formula; symmetry; method; formation energy from the elements [eV/atom]
Sc₂AuAl₃; Pmm2, orthorhombic; r2SCAN meta-GGA; -0.6
HfNb₃Cr₈; P3m1, trigonal; r2SCAN meta-GGA; 0.1
Ca₄AuBi₂; R3̄m, rhombohedral; r2SCAN+rVV10; -0.9
SrZn2Bi2; Fmmm; r2SCAN+rVV10; -0.3